Simulation summary

Within r²SCAN + transition-state theory, hydrogen interstitial in low-density a-InGaZnO₄ with a density of 4.75 g cm⁻³ (number of atoms: 168, sample index: 3) (remark: a learned potential made the glass; not checked against measurements) is found to have a D_H/D_D at 100 °C of 3.6, a D_H/D_D at 200 °C of 2.4, a D_H/D_D at 300 °C of 2.1 and a D_H/D_D at 400 °C of 1.9.